First-principles data

Task: estimate the HSE06 hybrid DFT result for tetragonal ordered Cd₀.₅Zn₀.₅Te [P4̄m2] (+1% strain applied along the [110] axis).
Answer: onset of strong absorption (10 per μm) 3.014 eV, reflectance at 589 nm 24.70 %, refractive index at 589 nm 2.970, extinction coefficient at 589 nm 0.129, refractive index at 193 nm 1.975 and extinction coefficient at 193 nm 1.868

Q: What does HSE06 hybrid DFT give for monoclinic copper niobium oxide CuNbO₃ [P2₁/c] (-2% biaxial strain parallel to (001))?
A: The onset of strong absorption (10 per μm) is 2.485 eV, the reflectance at 589 nm is 26.69 %, the refractive index at 589 nm is 3.137, the extinction coefficient at 589 nm is 0.043, the refractive index at 193 nm is 2.652 and the extinction coefficient at 193 nm is 1.003.

Q: What does DFT (PBEsol) give for tetragonal AgCuZnSiSe₄ [I4̄]?
A: The onset of strong absorption (10 per μm) is 1.667 eV, the reflectance at 589 nm is 28.69 %, the refractive index at 589 nm is 3.158, the extinction coefficient at 589 nm is 0.653, the refractive index at 193 nm is 2.069 and the extinction coefficient at 193 nm is 2.112.

Q: What does DFT (PBEsol) give for gamma-TeO₂ (-2% strain applied along the [001] axis)?
A: The onset of strong absorption (10 per μm) is 3.228 eV, the reflectance at 589 nm is 20.68 %, the refractive index at 589 nm is 2.668, the extinction coefficient at 589 nm is 0.000, the refractive index at 193 nm is 2.018 and the extinction coefficient at 193 nm is 1.726.
In the lab, unstrained TeO2 (phase not stated) shows a refractive index of 2.26 (single crystal, at 630 nm, anomalous Bragg diffraction geometry).